DFT results

IrPd (space group No. 123), (110) facet, 3.9 Å thin film
functional: GGA-PBE
electron work function: 5.28 eV

Si5C (space group I-4m2), As substituting for C, 1 in 5
functional: r²SCAN
energy of substitution: -1.75 eV

Ti4C3N (space group No. 221), point defect Bi_Ti (next to 4 C and 2 N), 1-in-16 replacement
functional: GGA-PBEsol
energy of substitution: 9.09 eV

Ca3In2As4 (space group No. 58), point defect V_Ca (q = 0) (10-fold site), 36 atoms/cell
functional: GGA-PBEsol
remark: doubtful
net spin magnetisation per cell: 0.339 μ_B
highest spin moment of any atom: 0.022 μ_B

TiO2-II (space group No. 60), point defect Ga_Ti, 25% Ga substitution
functional: r²SCAN
unit cell dimension a: 4.517 Å
b: 5.589 Å
cell length c: 4.920 Å
mean distance between the dopant and its 6 nearest neighbours: 1.983 Å
relative change in mean atomic volume: 0.779 %

PdTa2S3Se3 (space group No. 8), two-dimensional structure, 1L
functional: PBE+D3(BJ)
mean nearest-neighbour distance: 2.449 Å
distance between the outermost atomic planes: 3.799 Å
unit cell dimension a: 3.298 Å
b: 18.46 Å

Hf2Te3S3 (space group No. 6)
functional: PBE+D3(BJ)
avg. interlayer spacing: 9.381 Å

Ta2W (space group No. 123), (110) facet, 6.9 Å thin film
functional: r²SCAN+rVV10
remark: doubtful: it includes the strain energy of another functional's geometry
E_surf: 3.24 J/m^2

TiPtSi2 (space group Pmn21), (100) surface, 7.1 Å film
functional: GGA-PBEsol
mean nearest-neighbour distance: 2.458 Å
film thickness measured between the outermost atomic centers: 5.428 Å
separation of the closest pair of atoms: 2.353 Å

InAlPAs (space group No. 160), (11-20) facet, 6.1 Å thin film
functional: GGA-PBEsol
VBM depth below vacuum: 5.35 eV

Ba2ZnO3 (space group C2/c), (001) surface, 18.7 Å film
functional: GGA-PBEsol
VBM depth below vacuum: 4.16 eV

PdNi2 (space group Immm), (010) surface, 8.8 Å film
functional: GGA-PBEsol
E_surf: 2.30 J/m^2

Bi3SbS6 (space group No. 8)
functional: rev-vdW-DF2
formation enthalpy: -0.39 eV per atom

CsRbNi2Cl6 (space group No. 187)
functional: GGA-PBEsol
atomic volume: 24.7 Å^3/atom

w-BN (space group P63mc), (10-10) surface, 6.6 Å film
functional: LDA
VBM depth below vacuum: 6.04 eV

Ta3TiGe2Si6 (space group No. 5)
functional: PET-OMat-S (machine-learned potential)
atomic volume: 15.0 Å^3/atom